Simulation summary

OFR2 run on orthorhombic ordered PdGe0.5Si0.5 (space group Pmc2_1) finished: formation energy from the elements = -0.47 eV per atom
LDA run on orthorhombic ordered RbVBr0.5Cl2.5 (space group Amm2) (remark: not the ground state; doubtful: it includes the strain energy of another functional's geometry) finished: formation energy from the elements = -1.72 eV per atom
r2SCAN+D3(BJ)-ATM run on rhombohedral Hf3Ge3N8 (space group R-3m) finished: formation energy from the elements = -0.85 eV per atom
MACE-MPA-0+D3(BJ) (machine-learned potential) run on HfSn2S6 (space group R-3) finished: formation energy from the elements = -0.89 eV per atom
r²SCAN run on tetragonal MoZn2Ga (space group P4/mmm) finished: formation energy from the elements = -0.04 eV per atom
rVV10 run on monoclinic TiSn3Te4S4 (space group P2/m) finished: formation energy from the elements = -0.43 eV per atom
RPA@r2SCAN run on orthorhombic V3CrW2 (space group Amm2) finished: formation energy from the elements = -0.05 eV per atom
MS0 run on monoclinic Cs2ThCl4IBr (space group Cm) finished: formation energy from the elements = -2.16 eV per atom
HSE run on monoclinic MgAgAl4 (space group C2/m) finished: formation energy from the elements = 0.01 eV per atom
r2SCAN+SOC run on tetragonal HfTiPd (space group P4/nmm) finished: formation energy from the elements = -0.48 eV per atom
r²SCAN run on rhombohedral CaPtBr6 (space group R-3) finished: formation energy from the elements = -1.15 eV per atom
HSE run on rhombohedral Ta2Co3Ni (space group R-3m) finished: formation energy from the elements = 0.19 eV per atom
GGA-PBEsol run on Ba3As5PN8O6 (space group P1) (remark: doubtful: the cell isn't fully relaxed) finished: formation energy from the elements = -1.01 eV per atom
MS2 run on rhombohedral ordered PbSi1.5Ge2.5 (space group R3m) (remark: doubtful: it includes the strain energy of another functional's geometry) finished: formation energy from the elements = 0.25 eV per atom
optB88-vdW run on cubic TaCr2Mn (space group F-43m) finished: formation energy from the elements = 0.00 eV per atom
HSE run on hexagonal ZrN (space group P-62m) finished: formation energy from the elements = -1.51 eV per atom [lab value: ZrN (cubic, Fm-3m): formation enthalpy = -366 kJ/mol]
WC run on monoclinic Ba2YTaO6 (space group C2/m) finished: formation energy from the elements = -3.40 eV per atom
PET-MAD-S 1.6 (machine-learned potential) run on orthorhombic ordered GaSe0.5S0.5 (space group Pmn2_1) finished: formation energy from the elements = -0.64 eV per atom
r2SCAN+rVV10 run on triclinic Li2ReBr4Cl2 (space group P-1) (remark: not the ground state) finished: formation energy from the elements = -1.31 eV per atom
r2SCAN+rVV10 run on rhombohedral Ca2LaC2 (space group R-3m) finished: formation energy from the elements = 0.29 eV per atom
PET-MAD-S 1.6 (machine-learned potential) run on tetragonal Rb2Cd2H4ClF (space group I4/mmm) finished: formation energy from the elements = -0.79 eV per atom
vdW-DF3-opt1 run on rhombohedral Na2CdSnBr6 (space group R3) finished: formation energy from the elements = -1.35 eV per atom
r2SCAN+rVV10 run on orthorhombic AcLuS3 (space group Cmcm) finished: formation energy from the elements = -2.56 eV per atom
PET-OMAD-S (machine-learned potential) run on orthorhombic CaTl2Te4 (space group Cccm) finished: formation energy from the elements = -0.46 eV per atom